First-principles data

Calculations on NbSO (#6) with rVV10 (remark: doubtful: the cell and its end members may not have kept one structure) yield an energy of mixing from NbO2 and NbS2 in the R3m structure of 1.227 meV/atom.